Ni5Pd (P4/mmm, #123), spin polarisation off
functional: RPA@PBEsol
remark: doubtful: it includes the strain energy of another functional's geometry
ΔE relative to the ferromagnetic (FM) start: 94.78 meV per Ni atom

Co2Pt2NiAl (C2/m, #12), uniaxial strain ε = -1.5% along [001]
functional: PET-OMat-S (machine-learned potential)
strain energy per atom: 1.973 meV/atom
uniaxial stress σ (positive in tension): -3.348 GPa

Mg2CdSnSe4 (Fmmm, #69)
functional: HSE
calculated band gap: 0.00 eV

HfZnBi (I4/mmm, #139), shear strain of +4.5% between the [110] and [001] directions
functional: GGA-PBEsol
D(E) averaged from about 0.2 eV below to about 0.2 eV above EF: 0.452 states/eV per atom
strain energy per atom: 5.083 meV/atom
shear component of the stress tensor: 1.660 GPa

NaLi2LaP2 (P-3m1, #164)
functional: vdW-DF2
average electron effective mass: 0.57 m_e

strontium metatantalate (SrTa2O6) (P-31m, #162), +2.4% biaxial strain in (10-10), no Poisson relaxation
functional: MS0
strain energy per atom: 10.18 meV/atom
average in-plane normal stress (+ tensile, − compressive): 4.843 GPa

Sn3Ge (I-42d, #122), in the unit cell of Sn3Pb
functional: rVV10
calculated band gap: 0.00 eV

Mg2Zn2Se3Te (P3m1, #156), in the unit cell of Cd2Zn2Se3Te
functional: PBEsol0
calculated smallest direct gap: 2.147 eV

Ir6CoNi (C2/m), spins parallel
functional: GGA-PBEsol
remark: doubtful
magnetic moment: 0.16 μ_B/atom

MgIn2HfO6 (R-3, #148)
functional: r2SCAN0
cell volume per atom: 12.1 A^3/atom

C6HBr2N3O6 (C2, #5)
functional: r2SCAN+D3(BJ)
remark: without LO-TO splitting
highest Γ-point phonon frequency: 3213 cm-1

Co5Ge3 (Cmmm, #65)
functional: r²SCAN
remark: doubtful: it includes the strain energy of another functional's geometry
ΔHf: 0.00 eV atom⁻¹